DFT results

[r²SCAN] CuAl₇ (P1), V(Al)× defect (next to 10 Al and 2 Cu), supercell of 32 atoms: DOS within ~0.4 eV of EF = 0.334 states/eV per atom
[HSE06] MoNi2Si3 (Pmc21): DOS within ~0.4 eV of EF = 0.161 states/eV per atom
[AM05] Ta₂Si (Pnma), Si(Ta)× defect (9-fold site), supercell of 24 atoms: DOS within ~0.4 eV of EF = 0.376 states/eV per atom
[AM05] K₃TiTa₂O₉ (P-3m1), Ti(Ta)× defect, supercell of 30 atoms: DOS within ~0.4 eV of EF = 0.452 states/eV per atom
[r2SCAN+SOC] TiTa₅Al₂C₄ (P-3m1), V(Al)× defect, supercell of 48 atoms: DOS within ~0.4 eV of EF = 0.312 states/eV per atom
[GGA-PBEsol] Ti₃CoPd₂ (P4/mmm), Ti(Pd)× defect, supercell of 24 atoms: DOS within ~0.4 eV of EF = 1.236 states/eV per atom, highest spin magnetic moment among all atomic sites = 0.000 Bohr magnetons
[GGA-PBEsol] SrPdPO₅ (C2/c), Liᵢ× defect, supercell of 32 atoms: DOS within ~0.4 eV of EF = 0.211 states/eV per atom
[r²SCAN] CaPd3Au2 (P6/mmm), Cd substituting for Ca, 1 in 6: DOS within ~0.4 eV of EF = 0.530 states/eV per atom
[LDA] CaY3Ni8 (Cm): DOS within ~0.4 eV of EF = 0.791 states/eV per atom
[LDA] NbCo₂Te₃ (P2₁/m): DOS within ~0.4 eV of EF = 0.929 states/eV per atom, highest spin magnetic moment among all atomic sites = 1.161 Bohr magnetons
[HSE06] NbW₂Al (Immm): DOS within ~0.4 eV of EF = 0.724 states/eV per atom
[HSE03] Fe₂PtPd (P2/m), Ni(Pt) defect, 1-in-8 replacement: DOS within ~0.4 eV of EF = 0.442 states/eV per atom, spin polarization near the Fermi level = -56.86 %, total spin magnetic moment of the cell = 58.06 Bohr magnetons, highest spin magnetic moment among all atomic sites = 3.434 Bohr magnetons
[HSE12] W₂MoAl (Ama2), Nb(Mo) defect, 1-in-8 replacement: DOS within ~0.4 eV of EF = 0.281 states/eV per atom
[AM05] Hf₂Fe₃Al (P6₃/mmc), Zr(Hf) defect, 1-in-12 replacement: DOS within ~0.4 eV of EF = 0.696 states/eV per atom, spin polarization near the Fermi level = 1.22 %, total spin magnetic moment of the cell = 20.2 Bohr magnetons, highest spin magnetic moment among all atomic sites = 1.407 Bohr magnetons
[OFR2] Mn5Si3-type Zr5Si3 (P63/mcm), Sn substituting for Si, 1 in 12: DOS within ~0.4 eV of EF = 0.537 states/eV per atom
[HSE06] Co₅NiCu₂ (Pmm2), V(Co)× defect (next to 8 Co and 4 Cu), supercell of 32 atoms (remark: doubtful: the cells may be in different spin or electronic states, so their differences needn't come from the stated change): DOS within ~0.4 eV of EF = 0.282 states/eV per atom, spin polarization near the Fermi level = -20.47 %, total spin magnetic moment of the cell = 40.34 Bohr magnetons, highest spin magnetic moment among all atomic sites = 2.154 Bohr magnetons